Computed values

Crystal & Symmetry & Theory & Result \\
\hline
ZnRuNiTa & F-43m & r2SCAN & plasma frequency 4.30 eV; rms Fermi velocity 3.83 ×10⁵ m/s; resistivity times mean free path 10.8 ×10⁻¹⁶ Ω m²; spin polarisation of current 19 % \\
MoTlO2F3 & Imma & r²SCAN+rVV10 & mean Bader charge (Tl) 0.92 e; mean Bader charge (Mo) 2.92 e; mean Bader charge (O) -0.86 e; mean Bader charge (F) -0.71 e \\
Zr4CoIr & I422 & r2SCAN & quadrupole coupling size (Co) 35.4 MHz; highest NQR line (Co) 7.56 MHz \\
Cr2V3B6 & Cmmm & r2SCAN & bulk modulus 303 GPa \\
FeHf6Te2 & P-62m & r²SCAN with spin–orbit coupling & orbital moments (spins along c, Fe) 0.049 μB; orbital moments (spins along a, Fe) 0.052 μB \\
arsenopyrite-type FeAsTe & - & r2SCAN & net moment 0.0 μB/atom \\
HgSrGeS4 & Ama2 & HSE06 & calculated least direct gap 2.91 eV; calculated band gap with spin-orbit coupling 2.88 eV; calculated least direct gap with spin-orbit coupling 2.88 eV \\
Cs2TaSI5 & I4mm & r²SCAN+rVV10 & energy of formation -1.2 eV/atom \\